First-principles data

Crystal; Symmetry; Case; Method; Remark; Result
Y4Sb3S; Cmmm; neutral Y interstitial, 32-atom cell, from the pure elements; vdW-DF2; doubtful: it includes the strain energy of another functional's geometry; E_form 4.31 eV
(0001) CaMg3 surface; P6_3/mmc; 10.6 Å film; LDA; -; electron work function 3.67 eV
YSc2Zn; P4/mmm; neutral Zn vacancy, 32-atom cell; r²SCAN; -; DOS within ~0.4 eV of EF 1.242 states/eV per atom
Mn2CoGa; F-43m; silicon at the gallium position, 1 in 8; r²SCAN+rVV10; -; "DOS within ~0.4 eV of EF 0.345 states/eV per atom; spin polarisation in the vicinity of the Fermi level 22.25 %; cell spin magnetic moment 65 μ_B; maximum local spin moment 3.607 μ_B"
Ca2ZnGa3Al4; P-4m2; neutral gallium vacancy (4-fold site), 30-atom cell; vdW-DF2; -; DOS within ~0.4 eV of EF 0.324 states/eV per atom
(010) Cu2CdSiS3Se surface; Cm; 15.5 Å film; HSE06; -; surface energy σ 0.48 J/m^2
Fe2CoNi3; Cmmm; (100) surface, 3.5 Å film; PBEsol+DMFT; -; "largest long-lived d-shell local moment in the paramagnetic state 2.751 μ_B; largest equal-time local magnetic moment of any d shell 2.888 μ_B"
L12 TiIr3; Pm-3m; molybdenum at the titanium position, 1 in 8; r²SCAN; -; substitution energy E_sub 1.35 eV
K2YO6I; Fm-3m; -; MACE-MPA-0 (machine-learned potential); -; atomic volume 14.6 A^3/atom
SnAt2; P6_3mc; sheet, 3 layers; LDA (VWN); -; calculated Eg^dir 1.216 eV
(110) Ga2GeSe surface; I-42d; 8.1 Å film; vdW-DF-cx; -; electron affinity 3.82 eV
PdCu4Sb; F-43m; neutral copper vacancy, 24-atom cell; r²SCAN; -; "average outward movement of the atoms coordinating the defect site -0.102 Å; displacement d_max of the most displaced host atom 0.178 Å"
CaGe2As2; R-3m; -; HSE06; -; calculated Eg 0.00 eV
Sc3CoCu2; Cmmm; -; HISS; -; "DOS within ~0.4 eV of EF 0.542 states/eV per atom; spin polarisation in the vicinity of the Fermi level -2.77 %; maximum local spin moment 1.648 μ_B"
Au6AgIn3; P21/m; (001) surface, 10.1 Å film; r²SCAN+SOC; doubtful: it includes the strain energy of another functional's geometry; surface energy σ 0.70 J/m^2
La2RhAl4Ge2; C2/m; neutral lanthanum antisite on the aluminum site, 36-atom cell; r²SCAN; -; DOS within ~0.4 eV of EF 0.395 states/eV per atom
KAu2AsSe4; I222; -; HSE06; -; calculated Eg 1.26 eV
Y2CuGa; Fm-3m; (110) surface, 12.3 Å film; LDA (VWN); doubtful: it includes the strain energy of another functional's geometry; surface energy σ 1.23 J/m^2
MnAgZn; P4/nmm; neutral C interstitial, 24-atom cell; LDA; -; "DOS within ~0.4 eV of EF 0.572 states/eV per atom; spin polarisation in the vicinity of the Fermi level -19.33 %; cell spin magnetic moment 22.41 μ_B; maximum local spin moment 3.238 μ_B"
Ag7Al; I4/mmm; (100) surface, 8.1 Å film; r²SCAN+SOC; -; DOS within ~0.2 eV of EF 0.339 states/eV per atom
BaMgAu; P4/nmm; -; r²SCAN+SOC; -; DOS within ~0.2 eV of EF 0.709 states/eV per atom
ZrTiSe4; P2/m; Re substituting for Ti, 1 in 4; PET-OMat-S (machine-learned potential); doubtful: it includes the strain energy of another functional's geometry; substitution energy E_sub 3.28 eV
Sc6RuP2; P31m; -; HSE06; -; DOS within ~0.4 eV of EF 0.747 states/eV per atom
BaSrH2Br4; Pm; -; rSCAN; -; electron band mass 0.71 mₑ